First-principles data

When In2SnSTe2 (P3m1, #156) is calculated with MACE-MPA-0 (machine-learned potential), the elastic constant C44 is 17.63 GPa, the Poisson's ratio (Voigt–Reuss–Hill average) is 0.333, the aggregate compressional wave velocity VP is 3.101 km/s, the polycrystalline shear wave velocity is 1.551 km/s and the Debye temperature from elastic constants is 168.9 K.
We ran rVV10 on Mo4ReS9Te (Cm, #8) ((001) biaxial strain, ε = -2.4%) and found that its mean atomic volume is 19.0 Å3/atom.
We ran HSE06+D3 on C5H14ClN3 (P2_1/c, #14) (under 2 GPa pressure) and found that its longest Cl bond length in the first coordination shell is 2.279 angstrom and its volume change is -10.76 %.
When ordered HfSe1.25S0.75 (Pm, #6) is calculated with DD-RSH-CAM+SOC, the calculated Eg^dir is 1.247 eV.